N-decorated O vacancy near the interface of amorphous Al<sub>2</sub>O<sub>3</sub> on amorphous InGaZnO<sub>4</sub> (within non-crystalline InGaZnO<sub>4</sub>, 1.5 Å from interface no. 1) was studied in HISS (remark: one site in one model; the passivant doesn't stay bonded at the defect; the defect moves or rebonds away from this site; its depth differs with its charge; the same calculation in HSE06 missed its lab check), where its +4/+2 trap level above the valence band edge of amorphous InGaZnO<sub>4</sub> equals 2.09 eV.
Within TASK, missing O atom near the interface of amorphous SiO<sub>2</sub> with amorphous InGaZnO<sub>4</sub> (z = 2.2 Å into a-InGaZnO<sub>4</sub> (z = 0 at interface 2), bonding neighbors: 1 Ga, 2 Zn) (remark: one site in one model; one charge is only metastable; the glass itself may hold the carrier; the defect moves or rebonds away from this site; not converged with the cell's size; an unsure charge correction; a lower structure may be missing; the same calculation in HSE06 missed its lab check) is found to have a +2/+1 trap level above the valence band edge of amorphous InGaZnO<sub>4</sub> of 2.73 eV.